Computed values

Calculations on the reaction Si-H* + InMe3 → Si-InMe2* + CH4 (ligand exchange on a hydrogen-ended surface) on Si(110), with one H on each top Si atom (1.25 nm² cell) with r2SCAN+rVV10 yield a post-reaction bond distance R(In-Si) of the newly formed bond of 2.62 Å.